Simulation summary

[PBEsol on HSE06 geometries] AlN (aluminium nitride), Sr incorporated on the Al sublattice, charge +1, spin 1, about Cs symmetry, nucleus: N with 3 Al at 1.90 to 1.94 Å and 1 Sr at 2.30 Å, with the most spin, mean of 2 alike: a_iso(¹⁴N) = 7.78 MHz, nitrogen-14 anisotropic hyperfine parameter (A∥ − a)/2 = 13.0 MHz, ¹⁴N NQCC = 3.23 MHz, spin-up minus spin-down electron count in the atom's Voronoi cell = 0.563 electrons
[r2SCAN on HSE06 geometries] h-boron nitride, O–O defect pair (O(N)–O(N)), at the measured lattice, charge +1, spin 1/2, about Cs symmetry, nucleus: N with 3 B at 1.44 to 1.46 Å, 1.46 Å from the atom with the most spin (remark: in a test radical the isotropic part was over 25% off the all-electron value): a_iso(¹⁴N) = 11.5 MHz, nitrogen-14 anisotropic hyperfine parameter (A∥ − a)/2 = 2.02 MHz
[HSE06] GaN (gallium(III) nitride), F–Fe defect pair (Fᵢ–Fe(Ga)), charge -1, spin 5/2, about Cs symmetry, nucleus: N with 3 Ga at 1.90 to 1.99 Å and 1 Fe at 2.04 Å, 2.04 Å from the atom with the most spin, mean of 2 alike: a_iso(¹⁴N) = 5.72 MHz, nitrogen-14 anisotropic hyperfine parameter (A∥ − a)/2 = 1.35 MHz, ¹⁴N NQCC = -1.00 MHz, electric field gradient asymmetry parameter = 0.73, spin-up minus spin-down electron count in the atom's Voronoi cell = 0.156 electrons, atomic s spin population ρ_s (PAW sphere) = 0.011 electrons
[PBEsol on HSE06 geometries] beta-trisilicon tetranitride (P6₃/m), Ir incorporated on the Si sublattice, charge 0, spin 1/2, about Cs symmetry, nucleus: N with 3 Si at 1.72 Å, 4.41 Å from the atom with the most spin: a_iso(¹⁴N) = 3.60 MHz, nitrogen-14 anisotropic hyperfine parameter (A∥ − a)/2 = 0.95 MHz, ¹⁴N NQCC = -2.05 MHz, spin-up minus spin-down electron count in the atom's Voronoi cell = 0.018 electrons